First-principles data

## intermetallic Zr₃Rh₆Fe₂Co [C2/m, no. 12]
GGA-PBEsol results
remark: not the ground state
bulk modulus B: 181 GPa

## intermetallic Mg₂Co₃In [Cmmm, no. 65]
GGA-PBEsol results
mean density of states in a window of roughly ±0.2 eV centred on EF: 1.259 states/eV per atom
spin polarization near EF: -52.24 %
modulus of rigidity (Hill average): 62.64 GPa
VRH Young's modulus: 159.7 GPa
largest single-site spin moment (m_max): 0.388 Bohr magnetons
polycrystalline Poisson's ratio ν (Hill average): 0.275

## Mg2MnHgTe4 [P3m1]
WC results
remark: not the ground state
net magnetization: 0.6 μB/atom

## intermetallic Ba₃Bi₂ [P3̄m1, no. 164]
SevenNet-0 (machine-learned potential) results
remark: without LO-TO splitting
highest Γ-point phonon frequency: 63 1/cm

## GeBiSe₃ [P3̄1m, no. 162]
r2SCAN+rVV10 results
remark: doubtful: it includes the strain energy of another functional's geometry
E_form: -0.4 eV per atom

## molybdenum nickel silicide Mo₂NiSi₂ [P4/mbm, no. 127]
DFT-LDA results
mean density of states in a window of roughly ±0.2 eV centred on EF: 0.609 states/eV per atom

## ordered Hf₀.₂Ti₀.₈S₀.₈Se₁.₂ [P3m1, no. 156], -3.6% strain along the [11̄00] axis, no transverse cell relaxation
r2SCAN+rVV10 results
mean density of states in a window of roughly ±0.4 eV centred on EF: 0.272 states/eV per atom

## Rb3BAs2 [C2/c], +1.8% shear strain between [001] and [010]
r2SCAN meta-GGA results
ε(0): 8

## strontium bromide SrBr₃ [P1̄, no. 2]
HSE06 hybrid DFT results
calculated energy band gap: 2.7 eV

## intermetallic LaPdInGa₂ [I4̄m2, no. 119], in the LaPdHgGa₂ lattice
SevenNet-l3i5 (machine-learned potential) results
remark: without LO-TO splitting
highest Γ-point phonon frequency: 234 1/cm

## calcium yttrium tin carbide CaY₂SnC [P4/mmm, no. 123]
PET-MAD-S 1.6 (machine-learned potential) results
modulus of rigidity (Hill average): 64.52 GPa
VRH Young's modulus: 150.4 GPa
C11: 175.4 GPa
C12: 39.16 GPa
C13: 25.30 GPa
C33: 148.9 GPa

## ilmenite SnZnO₃, (0001)-plane biaxial strain: +3%, cell clamped out of plane
r2SCAN meta-GGA results
wavenumber of the lowest-lying optical phonon at the Brillouin zone centre (negative if imaginary): 91.39 1/cm
average electronic part of the relative permittivity: 4.459
directionally averaged long-wavelength refractive index: 2.112